Simulation summary

- ThCoBi (F-43m): HSE06 calculated smallest direct band-gap energy E_g,dir 1.63 eV, calculated band gap including spin-orbit coupling 0.97 eV, calculated direct band gap with SOC 1.23 eV
- EuSi2O2N2 (P1): HSE06 calculated smallest direct band-gap energy E_g,dir 2.66 eV
- Li(H2SO4)3(HSO4) (P1): HSE06 calculated smallest direct band-gap energy E_g,dir 8.20 eV, calculated band gap including spin-orbit coupling 8.15 eV
- Tm2Cu2O5 (Pna21): HSE06 (remark: 4f levels left out) calculated smallest direct band-gap energy E_g,dir 3.65 eV
- double perovskite Sr2AlNbO6: GW (G0W0 from r2SCAN) calculated smallest direct band-gap energy E_g,dir 5.10 eV, quasiparticle weight at the valence band maximum 0.77, renormalisation factor Z at the conduction-band minimum 0.80, calculated band gap including spin-orbit coupling 5.07 eV, calculated direct band gap with SOC 5.07 eV
- CsKNaF3 (P21/m): HSE06 calculated smallest direct band-gap energy E_g,dir 7.70 eV, calculated band gap including spin-orbit coupling 7.69 eV
- LiTlRuBr6 (P312): HSE06 calculated smallest direct band-gap energy E_g,dir 1.05 eV
- Cu2MnSiSe4 (I-42m): HSE06 calculated smallest direct band-gap energy E_g,dir 1.99 eV
- NaSb(SO4)2 (C2/m): HSE06 calculated smallest direct band-gap energy E_g,dir 4.84 eV, calculated band gap including spin-orbit coupling 4.63 eV, calculated direct band gap with SOC 4.72 eV
- NaCoF6 (R-3m): r2SCAN+U calculated smallest direct band-gap energy E_g,dir 1.32 eV
- Na2LaNpO6 (P21/c): HSE06 calculated smallest direct band-gap energy E_g,dir 3.14 eV, calculated band gap including spin-orbit coupling 2.67 eV, calculated direct band gap with SOC 2.73 eV
- BaTa(BF4)F6 (P2/c): HSE06 calculated smallest direct band-gap energy E_g,dir 8.25 eV, calculated band gap including spin-orbit coupling 8.15 eV, calculated direct band gap with SOC 8.15 eV